When Ga2O3 (β) is measured, the band gap is 4.6 eV (bulk sample, REELS).
Q: What does DFT-r2SCAN give for Rh2O3(II)-type Ga₂O₃?
A: The calculated bandgap is 3.25 eV.

Q: What does r²SCAN+rVV10 give for Rb2CrCl4 in P21/c?
A: The calculated bandgap is 1.96 eV.

Q: What does DFT-HSE06 give for HgReCl₆ in R3?
A: The calculated bandgap is 2.49 eV.

Task: estimate the DFT-r2SCAN result for W2Re4BeB2 in Pbcn.
Answer: calculated bandgap 0.00 eV

Task: estimate the DFT-HSE06 result for Ar₂K₃F₃ in I4/mmm.
Answer: calculated bandgap 7.03 eV

Q: What does G0W0 with spin-orbit coupling give for K2PtCl6-type Rb₂HfCl₆?
A: The calculated bandgap is 6.97 eV.

Q: What does GW (G₀W₀@r²SCAN) give for YHfNbO₆ in Pc (start: r²SCAN)?
A: The calculated bandgap is 5.43 eV.

Task: estimate the DFT-r2SCAN result for AuSnF6 in P-1.
Answer: calculated bandgap 1.53 eV

Task: estimate the DFT-r2SCAN result for Y2Rh3Si in R-3m.
Answer: calculated bandgap 0.00 eV

Task: estimate the r²SCAN+rVV10 result for delafossite SmCuO₂ (remark: 4f levels left out).
Answer: calculated bandgap 2.76 eV

Q: What does HSEsol give for La3SbSe3 in P2221?
A: The calculated bandgap is 0.23 eV.

Q: What does DFT-HSE06 give for Cs₂AgAuS₂ in C2/m?
A: The calculated bandgap is 2.81 eV.